| Crystal | Space group | Case | Method | Remark | ΔE$_f$ [eV] |
|---|---|---|---|---|---|
| Ti2Mo2N3 | I4/mmm | neutral N vacancy (next to 4 Mo and 2 Ti), 35-atom cell, from the pure elements | hybrid DFT (HSE06) | doubtful: it includes the strain energy of another functional's geometry | 2.4 |